crystal & case & method & remark & integrated IR absorption intensity per cell, summed over both in-plane polarisations [km/mol] \\
\hline
2×1-reconstructed (100) face of silicon with one hydrogen atom chemisorbed on every dimer atom & band of the rock of CH2 bonded to C and Si (mixed with the symmetric Si-O stretch of O bonded to C and Si; 2 modes per cell) at the reacting site after the step Si-H* + Si(nPr)(OMe)3 → Si-Si(nPr)(OMe)2* + MeOH, 1.2 nm² per periodic cell & PBEsol & not checked against measurements; the product may have lower forms; rough, from few k-points & 79 \\
hydroxylated α-cristobalite SiO$_{2}$(101) (single silanols, 4.9 OH/nm²) & band of the O-H stretch of OH bonded to Si (3 modes per cell) at the reacting site before the step O-H* + Si(nPr)(OMe)3 → O-Si(nPr)(OMe)2* + MeOH, 1.6 nm² per periodic cell & PBEsol & not checked against measurements; rough, from few k-points & 1200 \\